Calculated properties

LAK on r2SCAN geometries gives an O atom (bonded to 2 In and 1 Ga; 3.92 Å from the defect) at interstitial H (charge -1; as H on metal; nearest metals In at 1.8 Å, Zn at 2.7 Å, Zn at 2.7 Å, Ga at 2.9 Å and Ga at 3.3 Å) in low-density a-InGaZnO4 model with ρ = 5.24 g·cm⁻³ (remark: such values missed their lab check; a learned potential made the glass; usually not the lowest form at this charge) a ¹⁷O quadrupole coupling C_Q (eQV_zz/h) of 4.91 MHz.